First-principles data

According to rev-vdW-DF2, the (11-20) surface of Hf₂CSe MAX phase (8.5 Å slab) has a work function of 3.94 eV.
According to GGA-PBEsol, a (100) film of BaAgSb (about 7 Å thick (on the ordered crystal's own axes), with Cu for the outermost Ag) has a work function of 3.31 eV.
At the r2SCAN+D3(BJ)-ATM level, the (10-10) surface of rhombohedral BaPdAg₂Ga₄ (R-3m, rhombohedral) (6.3 Å slab) shows a work function of 3.70 eV.
At the r²SCAN level, the (100) surface of orthorhombic Nb₂CN (Imm2, orthorhombic) (7.4 Å slab) shows a work function of 4.05 eV.
At the r²SCAN level, the (100) surface of InAu3Sn (Pmmn) (11.1 Å film) shows a work function of 4.34 eV.
At the N12 level, the (110) surface of tetragonal MnPd₄ (I4/m, tetragonal) (12.9 Å slab) (remark: not the ground state) shows a work function of 4.48 eV.
According to HSE, the (001) surface of Ir2Rh (I41/amd) (11.4 Å film) has a work function of 5.45 eV.
At the GGA-PBEsol level, the (100) surface of Sc4SiTe3 (I4/mmm) (8.5 Å film) shows a work function of 3.49 eV.
According to TASK, the (110) surface of cubic TiPdCuIn (F-43m, cubic) (6.7 Å slab) has a work function of 4.11 eV.
According to GGA-PBEsol, the (010) surface of monoclinic Zr₂PtGe (P2₁/m, monoclinic) (5.9 Å slab) has a work function of 3.75 eV.
According to GGA-PBEsol, the (110) surface of tetragonal ScZr₂Zn₃ (P4/mmm, tetragonal) (9.3 Å slab) has a work function of 4.04 eV.
According to BEEF-vdW, the (100) surface of Mg2Rh2Zn (P4/mbm) (12.9 Å film) has a work function of 4.04 eV.
At the SCAN+rVV10 level, the (101) surface of tetragonal IrPtSn₄ (P4/mmm, tetragonal) (3.7 Å slab) shows a work function of 4.26 eV.
At the GGA-PBEsol level, the (10-11) surface of rhombohedral Hf₆Zn₇ (R-3m, rhombohedral) (8.8 Å slab) shows a work function of 3.76 eV.
According to r²SCAN, the (0001) surface of trigonal Pd₂SnSe₃ (P-3m1, trigonal) (10.0 Å slab) has a work function of 4.77 eV.
At the HSE level, the (010) surface of orthorhombic V₅Ir (Cmmm, orthorhombic) (18.7 Å slab) shows a work function of 4.84 eV.
According to v2-sregTM, a thin film exposing the (100) face of AuIn₈Bi₂ (~8 Å thick, indexed on the ordered crystal's axes, outermost In replaced by Sn) has a work function of 4.19 eV.
According to r2SCAN+D3(BJ)-ATM+SOC, the (10-10) surface of hexagonal La₆GaSb₂ (P-62m, hexagonal) (7.4 Å slab) has a work function of 2.65 eV.
At the r²SCAN level, the (110) surface of tetragonal Ba₂IrAuGe (P4/nmm, tetragonal) (4.3 Å slab) (remark: doubtful) shows a work function of 2.96 eV.
At the SOGGA level, an As_{Se} center (site 3 of 3) in a sheet of Zr₂SSe₃ (substitution level 1/18) shows a work function of 5.86 eV.
According to GAM, the (101) surface of tetragonal Co₄Cu (I4/m, tetragonal) (8.9 Å slab) has a work function of 3.95 eV.
According to HSE, the (11-20) surface of rhombohedral SrIr₂CuGa₄ (R-3m, rhombohedral) (6.3 Å slab) has a work function of 4.06 eV.
According to r2SCAN+D3(BJ), a two-dimensional structure of rhombohedral ZrSHBr (R3m, rhombohedral) (4L) (remark: doubtful) has a work function of 7.02 eV.
According to LDA, the (110) surface of tetragonal WRh (P4/mmm, tetragonal) (9.7 Å slab) has a work function of 4.89 eV.
At the GGA-PBEsol level, the (111) surface of cubic Sc₂Rh₆B (Fm-3m, cubic) (4.6 Å slab) shows a work function of 4.73 eV.
According to HSE, the (001) surface of orthorhombic Fe₅Co₆Al (Immm, orthorhombic) (6.0 Å slab) has a work function of 4.96 eV.
According to r2SCAN+D3(BJ), the (001) surface of orthorhombic UTcC₂ (Pnma, orthorhombic) (16.4 Å slab) has a work function of 4.71 eV.
According to LDA, a thin film exposing the (100) face of Ca₂Pd₂Bi (~8 Å thick, indexed on the ordered crystal's axes, outermost Ca replaced by Ba) has a work function of 2.38 eV.
At the WC level, the (11-20) surface of Cd2SnS2Se (P3m1) (5.9 Å film) shows a work function of 4.48 eV.
According to HISS, the (100) surface of monoclinic Hf₂Zr₃C₅ (C2/m, monoclinic) (14.2 Å slab) has a work function of 3.61 eV.
According to r2SCAN+rVV10, the (101) surface of VRh (P4/mmm) (6.5 Å film) has a work function of 4.84 eV.
At the AM05 level, a thin film exposing the (010) face of La₂AgSi (~9 Å thick, indexed on the ordered crystal's axes, outermost Ag replaced by Li) shows a work function of 2.12 eV.